First-principles data

Q: What does AM05 give for TiNiGe (P-6m2) (fixed TiIrGe cell)?
A: The electronic DOS in a window of about ±0.2 eV centered on the Fermi energy is 0.745 states/eV per atom and the average Fermi velocity is 2.498 10⁵ m/s.

Task: estimate the MACE-MPA-0 (machine-learned potential) result for ordered Si₀.₁₂₅Ge₀.₈₇₅ (P-4m2).
Answer: lowest q = 0 optical phonon frequency ν_opt (minus sign if imaginary) 75.23 1/cm

Task: estimate the B3PW91 result for Ga₃BN₃P (P3m1).
Answer: computed smallest direct gap 1.825 eV

Task: estimate the r2SCAN result for Ni₂CoIn₃ (Cmmm) (fixed Ni₂AuIn₃ cell).
Answer: net spin moment 0.38 μB/atom

Task: estimate the PET-OMAD-S (machine-learned potential) result for ordered Rb₀.₅Cs₀.₅ScS₂ (P-6m2).
Answer: polycrystalline shear modulus in the Voigt-Reuss-Hill approximation 31.92 GPa, Young's modulus E in the Hill approximation 79.26 GPa, elastic stiffness c11 89.47 GPa, elastic stiffness c12 29.00 GPa, elastic stiffness c13 28.95 GPa and elastic stiffness c33 108.9 GPa

Task: estimate the r²SCAN+rVV10 result for LaScInN₃ (Imm2).
Answer: computed bandgap energy 0.55 eV

Task: estimate the LDA result for InGaSe2 (P3m1).
Answer: atomic volume 25.9 Å3/atom

Task: estimate the PBEsol result for YMn₂Cd (R3m) (remark: doubtful).
Answer: lowest q = 0 optical phonon frequency ν_opt (minus sign if imaginary) 119.0 1/cm